Computed values

(Li, Hf)-codoped w-AlN with Li on 12.5% and Hf on 25% of cation sites, relaxed lattice parameters and positions (zero stress), one Al30Hf12Li6N48 SQS, no configurational averaging by HSE06 (remark: this method missed its lab check) -> theoretical band gap (counting any defect levels) 2.80 eV
wurtzite AlN co-doped with 12.5% Mg and 12.5% Zr on the cation sublattice, with the dopants filling adjacent basal planes one after another, unstrained Al36Mg6Zr6N48 supercell by r2SCAN+rVV10 (remark: not checked against measurements) -> a-axis lattice constant 3.179 Å, c-axis length 5.137 Å
AlH3(NMe3) adsorbed on bare Cu(111), associative (non-dissociative) adsorption at 1.14 nm⁻² by r2SCAN+rVV10 (remark: this method missed its lab check; at best metastable, as a reacted form is lower in r2SCAN+rVV10) -> ΔE_ads (negative means binding) -1.93 eV
amorphous Si3N4 with 4.3 NH2 and 4.3 NH per 100 Å² of surface, reaction [C6H5S]* + MoO2Cl2 → Cl* + [C6H5S]MoO2Cl at a full inhibitor layer of benzenethiol (bound by PhSH + NH2* → C6H5S* + NH3; 3.4 per nm²), less one molecule per cell,, 1.16 nm² supercell, gas pressure 10 Pa by transition-state theory on optB88-vdW//r2SCAN+rVV10 (remark: not checked against measurements; its edge-sharing tetrahedra may be unusually reactive; one patch of a glass that a learned potential made; the slab has a lower form; with estimated vibrations) -> log10 of the site-normalized net reaction rate in s⁻¹ at 250 °C, with competing channels neglected -9.3, log10 of the site-normalized net reaction rate in s⁻¹ at 400 °C, with competing channels neglected -7.3, log10 of the site-normalized net reaction rate in s⁻¹ at 550 °C, with competing channels neglected -5.9
deprotonation of [In(OH)(H2O)5]²⁺ in water to give [In(OH)2(H2O)4]⁺ and H⁺ by r2SCAN-D4/SMD//B3LYP-D4 with 12 explicit outer waters (remark: the same calculation in ωB97M-V/SMD missed its lab check; the method's mean absolute error on like measurements is 2.6 log units) -> pKa (25 °C) 1.0
amorphous phase of InGaZnO4 (270 K/ps quench), Zn atom (bonded to 4 O; to 3 O without the defect; 2.08 Å from the defect) at an O vacancy (charge +2; the missing O was bonded to 1 In and 3 Zn; nearest metals Zn at 1.9 Å, Zn at 2.1 Å, In at 2.6 Å, Zn at 2.9 Å and Ga at 3.3 Å) by HSE06 on r2SCAN geometries (remark: such values missed their lab check; a learned potential made the glass; includes a lasting rearrangement of the glass) -> electric quadrupole interaction constant C_Q(⁶⁷Zn) 28.9 MHz
SiMe3(NHSiMe3) adsorbed on bare Pt(111), associative (non-dissociative) adsorption at 0.94 nm⁻² by r2SCAN+rVV10 (remark: at best metastable, as a reacted form is lower in r2SCAN+rVV10) -> d_min(H_ads-Pt_surf) 2.18 Å, largest C-H bond length change upon adsorption 0.020 Å
Sc-doped wurtzite AlN with Sc on 50% of cation sites, (0001) film, 0% biaxial strain, one Al24Sc24N48 SQS by r²SCAN (remark: not checked against measurements) -> longitudinal acoustic velocity along c (open circuit) 7.91 km s⁻¹
a-SiO2 (4.1 OH/nm²), reaction OH* + MeSH → SMe* + H2O (MeSH = methanethiol), 1.45 nm² supercell, gas pressure 10 Pa by transition-state theory on ωB97M-V//r2SCAN+rVV10 (remark: not checked against measurements; one patch of a glass that a learned potential made; the reference surface relaxed to a lower form; the slab has a lower form) -> Arrhenius-form activation energy for release of the gaseous product from the surface at 250 °C 0.30 eV, 250 °C desorption rate constant of the gaseous product, as log10(k/s⁻¹) 12.2
Hf-doped zinc-blende Al0.75Sc0.25N (6.25% of cation sites) with 2.08% compensating cation vacancies, relaxed lattice parameters and positions (zero stress), one Al32Sc12Hf3N48 SQS, no configurational averaging by r²SCAN (remark: not checked against measurements) -> energy relative to the wurtzite phase 133.9 meV per formula unit
additional copper atom in the amorphous Ta3N5 matrix, charge q = +1, average of all cells by DD-PBE0 on r2SCAN geometries (remark: not checked against measurements; a learned potential made the glass; a lower path may be missing) -> migration barrier over 10 Å from the lowest-energy site 1.79 eV
hydroxylated β-Ga2O3(010) with 5.8 terminal and 5.8 bridging OH/nm², reaction O-GaMe2* + H2O → O-GaMe(OH)* + CH4 (co-reactant's ligand exchange; following O-H* + GaMe3 → O-GaMe2* + CH4; the grafted Ga is bonded to one O and one OH of the surface), surface supercell of 1.37 nm² by HSE06-D3(BJ)//r2SCAN+rVV10 (remark: not checked against measurements) -> adsorption energy before reaction, E(adsorbed) − E(separated) -0.77 eV, E_rxn (separated products vs. separated reactants) -0.92 eV, overall reaction energy at the best site found, separated reactants to separated products -1.60 eV, reaction energy from separated reactants to adsorbed products, before desorption -1.06 eV, desorption energy E_des (gaseous product) 0.14 eV
diamond cubic Si (space group Fd-3m), B on Si's site next to In on Si's site, net spin 0 μB at charge 0 and 1 μB at charge -1 by HISS (remark: the spin is unsure; such values missed their lab check) -> energy released on relaxing charge state 0 from the equilibrium geometry of charge state -1 to its own 0.20 eV, Huang–Rhys factor on the q = 0 potential energy surface, starting from the q = -1 structure 16, effective harmonic phonon energy of the q = 0 potential energy curve in the 0/-1 configuration coordinate diagram 13 meV, energy released on relaxing charge state -1 from the equilibrium geometry of charge state 0 to its own 0.31 eV, Huang–Rhys factor on the q = -1 potential energy surface, starting from the q = 0 structure 17, effective harmonic phonon energy of the q = -1 potential energy curve in the 0/-1 configuration coordinate diagram 19 meV
clean Ru(0001), C atom (bonded to 3 H and Al, and to Ru of the surface; C-Al 2.11 Å, C-surface Ru 2.34 Å) of intact adsorbed AlMe3, surface concentration Γ = 0.99 nm⁻² by PBEsol ΔSCF on r2SCAN+rVV10 geometries (remark: not checked against measurements; at best metastable, as a reacted form is lower) -> C 1s binding energy shift relative to C bonded to 3 H and Al in gas-phase trimethylaluminum, with the work function of the adsorbate-free surface added -0.34 eV
bare C54-phase TiSi2(001), MoO2Cl2 adsorbed on a full inhibitor layer of ethanol (bound by EtOH → C2H5O* + H*; 5.1 per nm²), less one molecule per cell,, 1.57 nm² supercell, gas pressure 10 Pa by transition-state theory on r2SCAN+rVV10 (remark: not checked against measurements; the slab has a lower form; with estimated vibrations) -> log10 θ_mol,eq (fractional, non-reactive) at 400 °C -0.9
cubic diamond (C), H–H defect pair (H_{i}–H_{i}), lowest-energy configuration for each charge state by r²SCAN -> lowest eigenvalue of the elastic dipole tensor in charge state 0 (positive for lattice expansion) 13.1 eV, intermediate eigenvalue of the elastic dipole tensor in charge state 0 (positive for lattice expansion) 13.1 eV, P_1 in the 0 charge state (elastic dipole principal values ordered P_1 ≥ P_2 ≥ P_3, positive for dilatation of the crystal) 39.2 eV